DFT results

tetragonal (P42/nmc) ZrO₂ co-doped with La on 3.12% and Y on 3.12% of the cation sites, with compensating vacancies on 1.56% of the O sites, stress-free, one quasi-random Zr30LaYO63 cell / r²SCAN+rVV10 (remark: not checked against measurements) / Hill-averaged bulk modulus: 186 GPa / shear modulus (Voigt–Reuss–Hill average): 70 GPa
hexagonal AlN in P6₃mc, wurtzite structure, in tension along [2-1-10], other stresses relaxed / DFT (PBEsol) / true tensile stress at 1% strain: 3.08 GPa / true tensile stress at 2.5% strain: 7.42 GPa / true tensile stress at 5% strain: 13.9 GPa / true tensile stress at 7.5% strain: 19.6 GPa / true tensile stress at 10% strain: 24.5 GPa / true tensile stress at 12.5% strain: 28.4 GPa
cubic BN in F4̄3m, complex of a nitrogen vacancy and hydrogen at an interstitial site, in its lowest form at each charge / r2SCAN meta-GGA (remark: not checked against measurements) / defect relaxation volume in charge state +1 at EF = E_VBM: 2.3 Å^3 / relaxation volume ΔV_rel of the +1 charge state, Fermi energy at the conduction band edge: 2.8 Å^3 / dE_f/dε_∥ ((001) biaxial strain, tension positive, charge state +1, EF = E_VBM): -88 meV/% / strain sensitivity of the defect formation energy under [110] uniaxial tensile stress, signed minimum over orientations (q = +1, Fermi level at VBM): -81 meV/% / max ∂E_form/∂ε for [110] uniaxial stress, tension positive, maximum taken over orientations, charge state q = +1, εF = VBM: -7 meV/%
gas-phase dissociative ionization e⁻ + CuCl(thf) → Cu(thf) + Cl⁺ + 2 e⁻, thf: tetrahydrofuran / ωB97M-V//ωB97X-D3(BJ) (remark: not checked against measurements) / thermochemical reaction threshold ΔE(0 K): 17.88 eV
the gas-phase dissociative ionization e⁻ + RuCl(CO)3 → Ru(CO)3 + Cl⁺ + 2 e⁻ / r²SCAN-D4//ωB97X-D3(BJ) (remark: not checked against measurements) / thermochemical reaction threshold ΔE(0 K): 16.51 eV
gaseous MoCp(CO)2(NO), name: dicarbonyl(cyclopentadienyl)(nitrosyl)molybdenum / PBE0-D3(BJ)//ωB97X-D3(BJ) (remark: not checked against measurements) / vertical electron affinity EA_v: 0.28 eV / adiabatic electron affinity Eea: 0.92 eV / vertical electron detachment energy of the anion: 1.66 eV
the gas-phase ion-pair formation e⁻ + CI4 → CI3⁺ + I⁻ + e⁻ / B2GP-PLYP-D3(BJ)//ωB97X-D3(BJ) (remark: not checked against measurements) / thermochemical reaction threshold ΔE(0 K): 6.10 eV
wurtzite GaN with 33.3% La on the cation sublattice, (0001) film at 0% biaxial strain, one quasi-random Ga32La16N48 cell / r²SCAN+rVV10 / average effective coordination number of Ga: 3.9 / mean bond distance of Ga to its bonded neighbours: 1.981 Å / average effective coordination number of La: 4.0 / mean bond distance of La to its bonded neighbours: 2.376 Å / average effective coordination number of N: 3.2 / mean bond distance of N to its bonded neighbours: 2.018 Å
an isolated pair of neutral Kr and Zr atoms, lowest electronic state found, classical scattering by the repulsive part of the potential, by centre-of-mass energy / scalar-relativistic ωB97M-V (remark: not checked against measurements) / MTCS at 100 eV: 5.08 Å² / MTCS at 300 eV: 3.06 Å² / MTCS at 1000 eV: 1.58 Å² / MTCS at 3000 eV: 0.827 Å²
the reaction CuF* → Cu* + F* on Cu(111) / harmonic transition-state theory on rev-vdW-DF2 (remark: this method missed its lab check on barriers) / log10(kf/s⁻¹) at 200 °C: 11.0 / log10(kf/s⁻¹) at 300 °C: 11.3 / log10(kf/s⁻¹) at 400 °C: 11.6 / log10 of the site-normalized backward rate constant in s⁻¹ at unit coverages, 300 °C: 11.7 / log10 of the reactive sticking probability at 300 °C: 0.0
single gas-phase pair of neutral Nb and Te atoms, lowest electronic state found / scalar-relativistic r²SCAN / highest occupied molecular orbital (HOMO) energy at r = 1.4 Å: -3.53 eV / highest occupied molecular orbital (HOMO) energy at r = 1.5 Å: -3.73 eV / highest occupied molecular orbital (HOMO) energy at r = 1.6 Å: -3.95 eV / highest occupied molecular orbital (HOMO) energy at r = 1.8 Å: -4.11 eV / highest occupied molecular orbital (HOMO) energy at r = 2 Å: -4.07 eV / highest occupied molecular orbital (HOMO) energy at r = 2.2 Å: -4.24 eV
dissociative electron ionisation of isolated Lu(OH) (products: Lu⁺, OH, 2 e⁻) / r²SCAN-D4//ωB97X-D3(BJ) (remark: not checked against measurements) / thermochemical reaction threshold ΔE(0 K): 11.70 eV
gas-phase reaction [BCl2I]2 → 2 BCl2I / ωB97M(2)//PBE0-D3(BJ) (remark: not checked against measurements; the dimer is a loose pair) / dissociation enthalpy at 298 K: 10.4 kJ mol⁻¹
amorphous In-Ga-Zn oxide (In:Ga:Zn = 1:2:1), O atom (of a hydroxyl; neighbours Zn at 2.03 Å (which has 4 O), Zn at 2.05 Å (4 O), Zn at 2.17 Å (3 O); H at 0.966 Å; 0.97 Å from the defect) at an O vacancy holding two H (charge +2; as one H on metal and a hydroxyl; the missing O was bonded to 1 In, 2 Ga and 1 Zn; nearest metals Zn at 1.8 Å, In at 2.0 Å, Ga at 2.4 Å, Ga at 2.8 Å and Ga at 3.2 Å) / r2SCAN meta-GGA (remark: such values missed their lab check; a learned potential made the glass; includes a lasting rearrangement of the glass) / ¹⁷O quadrupolar coupling constant C_Q: -6.78 MHz / EFG asymmetry parameter η: 0.27
gas-phase dissociative electron attachment e⁻ + MeOH → CH2OH⁻ + H, parent molecule: methanol / ωB97M-V//ωB97X-D3(BJ) (remark: not checked against measurements) / thermochemical reaction threshold ΔE(0 K): 4.26 eV
conversion of HF + Nb(O)(OH)₂(NHNb(O)(OH)₂) to Nb(O)(OH)₂(NH₂) + Nb(O)F(OH)₂ in water, undissociated molecules at 1 mol/L in pure water, no explicit solvent / DLPNO-CCSD(T)/CBS//B3LYP-D4 plus ωB97M-V/SMD solvation (remark: checked against only a few measurements; the continuum hydrates HF too weakly) / reaction free energy at 25 °C: -103.2 kJ mol⁻¹